Computed values

* hexagonal La3Sb2Te (space group P6_3/mmc): r2SCAN density of states within about 0.4 eV of the Fermi level 0.397 states/eV per atom
* Co2Cu5Ni5 (space group C2/m): PBEsol (remark: doubtful: the average over energy may be far from the value at the Fermi level itself, and can even change the other way) density of states within about 0.4 eV of the Fermi level 1.090 states/eV per atom
* monoclinic Ag8Al3Ga3 (space group Pm), Pm-ordered, unlike-pair fraction 42%: HSE06 density of states within about 0.4 eV of the Fermi level 0.242 states/eV per atom
* trigonal MoTi3S4Se4 (space group P3m1), same cell size and shape as MoSn3S4Se4: LDA density of states within about 0.4 eV of the Fermi level 0.640 states/eV per atom
* trigonal Sn5S6Te4 (space group P3m1), -0.8% biaxial strain parallel to (0001): rev-vdW-DF2 density of states within about 0.4 eV of the Fermi level 0.422 states/eV per atom, mean in-plane stress, positive in tension -0.752 GPa
* tetragonal IrWO4 (space group I4_1md): mBEEF density of states within about 0.4 eV of the Fermi level 0.479 states/eV per atom
* hexagonal Mn2Ge (space group P6_3/mmc), (11-20)-layered antiferromagnetic order: LDA density of states within about 0.4 eV of the Fermi level 0.908 states/eV per atom, largest spin moment on one atom 2.670 μB
* Ti8CdCu3 (space group C2/m): LDA density of states within about 0.4 eV of the Fermi level 0.944 states/eV per atom
* orthorhombic In2AlSb3 (space group Cmcm): r2SCAN (remark: doubtful: it relaxed to a cell whose proportions differ from the given one's by over 8%) density of states within about 0.4 eV of the Fermi level 0.508 states/eV per atom, energy relative to the I4/mmm order -6.890 meV/atom
* trigonal Ta2Sn3S6Se4 (space group P3m1), at 0.5 GPa: OFR2 density of states within about 0.4 eV of the Fermi level 0.276 states/eV per atom
* orthorhombic Fe5Ni6Al (space group Immm), +0.75% uniaxial strain parallel to [001]: HSE06 density of states within about 0.4 eV of the Fermi level 0.279 states/eV per atom, spin polarisation near the Fermi level -24.17 %, largest spin moment on one atom 3.347 μB
* Ru12AlSi3 (space group P4/mmm): HSE12 density of states within about 0.4 eV of the Fermi level 0.907 states/eV per atom
* trigonal Nb3Mn5Co3Zn (space group P3m1): OFR2 density of states within about 0.4 eV of the Fermi level 1.072 states/eV per atom, spin polarisation near the Fermi level -5.81 %, largest spin moment on one atom 1.373 μB
* CaMg5ZnCu (space group C2/m): LDA density of states within about 0.4 eV of the Fermi level 0.438 states/eV per atom
* Ru6Ag6CuNi3 (space group Fmm2): HSE06 density of states within about 0.4 eV of the Fermi level 0.594 states/eV per atom
* monoclinic Ca4FeNi2C5 (space group C2/m), under biaxial strain of +3% in the (001) plane, other dimensions fixed: PBEsol (remark: not the ground state) density of states within about 0.4 eV of the Fermi level 0.428 states/eV per atom, spin polarisation near the Fermi level -49.71 %, largest spin moment on one atom 1.921 μB, mean in-plane stress, positive in tension 4.655 GPa